Simulation summary

HSE12s gives the (100) surface of HfAu5 (space group C2/m) (4.4 Å film) (remark: doubtful: it includes the strain energy of another functional's geometry) a surface energy of 1.0 J/m2. rev-vdW-DF2 predicts that orthorhombic YAl(001) surface (space group Cmcm) (film thickness 8.8 Å) (remark: doubtful: it includes the strain energy of another functional's geometry) has a surface energy of 1.3 J/m2. HISS gives the (110) surface of Sc4Te4Se (space group C2/m) (3.8 Å film) (remark: doubtful: it includes the strain energy of another functional's geometry) a surface energy of 0.6 J/m2. r²SCAN predicts that the (10-10) surface of Sc4RhPd2Ag (space group R-3m) (5.3 Å film) has a surface energy of 1.4 J/m2. r²SCAN gives rhombohedral BeCd$_4$SSe$_4$(11$\bar{2}$0) surface (space group R3m) (film thickness 4.1 Å) a surface energy of 0.3 J/m2. LDA+U predicts that monoclinic MnAuO$_3$(100) surface (space group P2$_1$/m) (film thickness 4.4 Å) (remark: not the ground state; doubtful: it includes the strain energy of another functional's geometry) has a surface energy of 0.7 J/m2. GAM predicts that rhombohedral Au$_6$Zn$_8$Ga(10$\bar{1}$1) surface (space group R$\bar{3}$) (film thickness 11.9 Å) (remark: doubtful: it includes the strain energy of another functional's geometry) has a surface energy of 0.7 J/m2. r2SCAN+rVV10 predicts that the (100) surface of Co4Ni3 (space group Immm) (6.1 Å film) (remark: doubtful: it includes the strain energy of another functional's geometry) has a surface energy of 2.8 J/m2. HSE06 predicts that monoclinic BaBiBO$_4$(110) surface (space group C2/m) (film thickness 9.5 Å) has a surface energy of 0.6 J/m2. r²SCAN gives tetragonal ordered Hf$_2$Ge$_{0.5}$Si$_{0.5}$(101) surface (space group P4/mcc) (film thickness 8.1 Å) a surface energy of 2.2 J/m2. r²SCAN predicts that the (110) surface of Nb2CrMn (space group Fm-3m) (10.8 Å film) has a surface energy of 2.2 J/m2. EAM (force field) predicts that the (11-20) surface of Co4PdNi (space group P-6m2) (3.8 Å film) has a surface energy of 2.1 J/m2. PBEsol gives rhombohedral NiS(11$\bar{2}$0) surface (film thickness 9.4 Å) a surface energy of 0.8 J/m2. r2SCAN+D3(BJ)-ATM predicts that orthorhombic V$_4$Pd(010) surface (space group Fmmm) (film thickness 6.4 Å) has a surface energy of 2.7 J/m2. SOGGA gives trigonal ordered Ta$_{0.5}$Nb$_{0.5}$W$_2$(10$\bar{1}$0) surface (space group P$\bar{3}$m1) (film thickness 11.7 Å) (remark: doubtful: it includes the strain energy of another functional's geometry) a surface energy of 3.9 J/m2. N12 gives trigonal SrCu$_2$Se$_2$(11$\bar{2}$0) surface (space group P$\bar{3}$m1) (film thickness 10.3 Å) (remark: doubtful: it includes the strain energy of another functional's geometry) a surface energy of 0.3 J/m2. MACE-MPA-0 (machine-learned potential) gives orthorhombic Sc$_2$Pt$_4$AlGe(010) surface (space group Amm2) (film thickness 3.5 Å) a surface energy of 1.4 J/m2. r2SCAN+D3(BJ)-ATM gives the (100) surface of SrRh2Zn2 (space group I4/mmm) (10.6 Å film) a surface energy of 1.4 J/m2. TM gives monoclinic Sc$_4$BBr$_3$Cl$_2$(010) surface (space group C2/m) (film thickness 7.2 Å) (remark: doubtful: it includes the strain energy of another functional's geometry) a surface energy of 1.0 J/m2. vdW-DF-C09 gives the (001) surface of Fe4Pt3Pd2 (space group C2/m) (23.0 Å film) (remark: doubtful: it includes the strain energy of another functional's geometry) a surface energy of 2.8 J/m2. r²SCAN gives cubic MnRuCoSn(110) surface (space group F$\bar{4}$3m) (film thickness 8.6 Å) (remark: doubtful) a surface energy of 1.7 J/m2. HSE06 gives tetragonal BaRuIrGe$_2$(100) surface (space group I$\bar{4}$m2) (film thickness 4.3 Å) (remark: doubtful: it includes the strain energy of another functional's geometry) a surface energy of 1.5 J/m2. r2SCAN+rVV10 predicts that trigonal Rb$_2$LiCrBr$_6$(10$\bar{1}$0) surface (space group P$\bar{3}$m1) (film thickness 6.3 Å) has a surface energy of 0.2 J/m2. r²SCAN gives tetragonal LaYAuZn(110) surface (space group P4mm) (film thickness 7.7 Å) a surface energy of 1.0 J/m2.